DFT results

crystal  symmetry  case  theory  remark  result  experiment
HfW2TiO8  Pm  -  rSCAN  -  density of states within about 0.4 eV of the Fermi level 0.371 states/eV per atom  -
MnZn<sub>3</sub>  P4/mmm  (001) in-plane biaxial strain of +1.6%, no out-of-plane cell relaxation  LDA  -  density of states within about 0.4 eV of the Fermi level 0.473 states/eV per atom; largest spin moment on one atom 2.715 μB  unstrained MnZn3 (α): ordered moment = 2.5 μB (for Mn, neutron diffraction)
HgBa2Ca2Cu3O8  P4/mmm  +0.5% biaxial strain in the (001) plane  PBE+D3  doubtful: the average over energy may be far from the value at the Fermi level itself, and can even change the other way  density of states within about 0.4 eV of the Fermi level 0.147 states/eV per atom  -
SrHfMn<sub>2</sub>Ga<sub>10</sub>  Pmmm  +1.2% isotropic strain within the (001) plane  PBEsol  -  density of states within about 0.4 eV of the Fermi level 0.617 states/eV per atom  -
MnFe<sub>2</sub>  C2/m  -2.4% [001] uniaxial strain  PBEsol  -  density of states within about 0.4 eV of the Fermi level 1.161 states/eV per atom; largest spin moment on one atom 1.334 μB; energy relative to the unstrained cell 7.701 meV/atom; uniaxial stress, positive in tension -9.954 GPa  -
Zr2CN  P-3m1  -  PBEsol  -  density of states within about 0.4 eV of the Fermi level 0.233 states/eV per atom  -
ordered Zr<sub>0.5</sub>Ti<sub>1.5</sub>VN<sub>3</sub>  Pmm2  -0.8% isotropic strain within the (001) plane  PBEsol  -  density of states within about 0.4 eV of the Fermi level 0.562 states/eV per atom; energy relative to the unstrained cell 2.251 meV/atom; mean in-plane stress, positive in tension -4.732 GPa  -
TiPt<sub>4</sub>Te<sub>6</sub>Se<sub>4</sub>  P3m1  -1.2% isotropic strain within the (0001) plane  rev-vdW-DF2  -  density of states within about 0.4 eV of the Fermi level 0.393 states/eV per atom; energy relative to the unstrained cell 2.848 meV/atom; mean in-plane stress, positive in tension -1.673 GPa  -